V3Mn2Te8 (space group C2/m, monoclinic); DFT-HSE06; calculated band gap 0.00 eV
GaInCr4C2 (space group P-6m2, hexagonal); DFT-r2SCAN; formation energy per atom -0.05 eV atom⁻¹
SnHg2Br8 (space group C2/m, monoclinic); r2SCAN+rVV10; formation energy per atom -0.56 eV atom⁻¹
MgYLa2N (space group P4/mmm, tetragonal); r2SCAN+rVV10; average atomic basin volume of lanthanum from Bader analysis 28.7 Å³; average atomic basin volume of yttrium from Bader analysis 23.1 Å³; average atomic basin volume of magnesium from Bader analysis 33.7 Å³; average atomic basin volume of nitrogen from Bader analysis 16.1 Å³
CoCu2GeSe4 (space group I-4, tetragonal); DFT-r2SCAN; average atomic basin volume of copper from Bader analysis 15.0 Å³; average atomic basin volume of cobalt from Bader analysis 14.2 Å³; average atomic basin volume of germanium from Bader analysis 16.6 Å³; average atomic basin volume of selenium from Bader analysis 27.4 Å³
C12H16Cl3Cu3N4 (space group P-1, triclinic); r2SCAN+rVV10; calculated band gap 1.28 eV
Au2Ni6NS (space group R-3m, rhombohedral); DFT-r2SCAN; Vzz at the Ni nucleus 6.03 ×10²¹ V/m²; nickel electric field gradient (EFG) asymmetry parameter 0.34; Ni NQCC (absolute value) 23.6 MHz; highest pure quadrupole resonance frequency of nickel 12.0 MHz; Vzz at the N nucleus 1.50 ×10²¹ V/m²; nitrogen electric field gradient (EFG) asymmetry parameter 0.00
Y6GeSi2S3 (space group C2/m, monoclinic); DFT-r2SCAN; partial DOS of Y 4d states at EF per eV and Y atom 0.21; partial DOS of Ge 4s states at EF per eV and Ge atom 0.001; partial DOS of Ge 4p states at EF per eV and Ge atom 0.30; partial DOS of Si 3p states at EF per eV and Si atom 0.28; partial DOS of S 3p states at EF per eV and S atom 0.044
Hf2Pd2Sn (space group P4/mbm); DFT-r2SCAN; number of 5p electrons per tin atom in filled states 2.9; EF-referenced center of mass of the occupied Sn 5p partial DOS -3.48 eV
Fe2Rh (space group Cmmm); DFT-r2SCAN; interband imaginary permittivity ε″ at 3 eV 21; interband imaginary permittivity ε″ at 5 eV 6.8
arsenopyrite-type rhodium diphosphide; DFT-r2SCAN; conduction-band effective mass 1.80 m₀
GaPt4Sc2Si3 (space group P-4m2, tetragonal); DFT-r2SCAN; real part of the dielectric constant at a wavelength of 633 nm 1.1; imaginary part of the relative permittivity at 633 nm 15